GaSe, ultrathin sheet
functional: PBE+D3(BJ)
electron affinity: 4.12 eV

GaAlP₂ [P3m1], (112̄0) surface plane, 7.6 Å film
functional: DFT-PBEsol
remark: doubtful: it includes the strain energy of another functional's geometry
surface formation energy: 0.85 J m-2

Ni₃Ga₄ [C2/m]
functional: DFT-PBEsol
lowest optical-branch frequency at the BZ center (negative for an imaginary mode): 86.49 cm⁻¹

CoCu [C2/m], (1 0 0) surface plane, 16.2 Å film
functional: EAM (force field)
surface formation energy: 1.71 J m-2

GeSiCSn [P3m1], (112̄0) surface plane, 3.7 Å film
functional: PET-OMat-S (machine-learned potential)
surface formation energy: 0.72 J m-2

InF₃ [R3̄c], (112̄0) surface plane, 13.5 Å film
functional: DFT-PBEsol
electron affinity: 6.73 eV

In6TeSe2S3 [Cm]
functional: rev-vdW-DF2
remark: doubtful: it includes the strain energy of another functional's geometry
enthalpy of mixing ΔH_mix from the R3m end members In₂SeS and In₂TeS: -0.986 meV atom⁻¹

W₆Mo [C2/m], (1 1 0) surface plane, 13.0 Å film
functional: DFT-PBE
remark: doubtful: it includes the strain energy of another functional's geometry
surface formation energy: 3.54 J m-2

delta′-NbN [P6₃/mmc], Ta_Nb center, 1 in 18
functional: PET-MAD-S 1.6 (machine-learned potential)
substitution energy: 0.09 eV

Mo₄Ge₅Si₃ [Pm], As_Ge center (site 1 of 5), 10% As
functional: DFT-PBEsol
DOS near EF (about ±0.4 eV): 0.143 states/eV per atom

InGaAsSb [P3m1], (112̄0) surface plane, 6.4 Å film
functional: DFT-PBEsol
calculated E_gap: 0.34 eV

TiNbGe2 [Cmmm], (010) surface, 4.7 Å film
functional: PET-OMat-S (machine-learned potential)
surface formation energy: 0.81 J m-2

WMoS3Te [P3m1], Sb substituting for W, 1 in 4
functional: r2SCAN+rVV10
calculated largest energy gap near the Fermi level: 0.267 eV
calculated energy gap between occupied and unoccupied states: 0.000 eV

trigonal Te [P3121], Se substituting for Te, 1 in 27
functional: PBE+D3(BJ)
substitution energy: -0.01 eV

Li₃Ga₂ [R3̄m], (0001) surface plane, 18.4 Å film
functional: DFT-PBEsol
average nearest-neighbor distance ⟨dNN⟩: 2.625 Å
vertical distance between the film's topmost and bottommost nuclei: 17.06 Å
minimum atomic pair distance r_min: 2.561 Å

SiC [Imm2], under +2.25% of biaxial strain in the (110) plane
functional: PBE0
calculated largest energy gap near the Fermi level: 2.839 eV
calculated energy gap between occupied and unoccupied states: 2.839 eV
experiment: unstrained SiC (hexagonal, P63mc): band gap = 3.0 eV (293 K)

TaW₃Se₈ [Pmm2], Wᵢ⁰ center, 24-atom cell
functional: optB88-vdW
DOS near EF (about ±0.4 eV): 0.238 states/eV per atom

Pd, (311) film, about 10 Å thick, with Fe for the outermost Pd
functional: DFT-PBE
magnetization M: 0.98 μ_B/atom

elpasolite Rb₂NaCoF₆, (1 1 0) surface plane, 6.1 Å film
functional: PBE+U
electron affinity: 4.75 eV

AuCu₂AsS₄ [P4̄2m]
functional: PET-OMat-S (machine-learned potential)
average volume per atom: 20.0 A^3/atom

KMgBi [P4/nmm], (1 0 0) surface plane, 9.7 Å film
functional: BLYP
ionisation energy: 2.78 eV

chalcopyrite MgSiN₂ [I4̄2d], (1 1 0) surface plane, 14.7 Å film
functional: DFT-PBE
ionisation energy: 5.30 eV

beta-InSe [P6₃/mmc], ultrathin sheet, 2 layers
functional: PET-OMat-S+D3(BJ) (machine-learned potential)
remark: without LO-TO splitting
highest Γ-point phonon frequency: 221 cm⁻¹

CeRuPO [P4/nmm], (1 0 0) surface plane, 7.9 Å film
functional: DFT-PBEsol
average nearest-neighbor distance ⟨dNN⟩: 2.255 Å
vertical distance between the film's topmost and bottommost nuclei: 5.979 Å
minimum atomic pair distance r_min: 2.198 Å